Computed values

Crystal; Case; Functional; Remark; ⁷³Ge isotropic HF parameter a [MHz]; Anisotropic ⁷³Ge hyperfine coupling constant b (A∥ = a + 2b) [MHz]
diamond-cubic Ge; nitrogen–vacancy pair, at the measured lattice, charge 0, spin 1/2, about Cs symmetry, nucleus: Ge with 3 Ge at 2.45 to 2.47 Å, with the most spin; HSE; "probably depends on the cell's size; sensitive to the k-mesh; rough, as it's sensitive to the k-mesh; the isotropic part lacks core polarization"; -172; -16.5